Computed values

Calculations on interstitial H in MgO (Fm-3m) (charge +1) with HSE06 hybrid DFT yield a H self-force constant along the softest principal axis of 4.4 eV/Å², an on-site force constant of H along the intermediate principal axis of 4.4 eV/Å² and an on-site IFC of H (stiffest axis) of 44.3 eV/Å².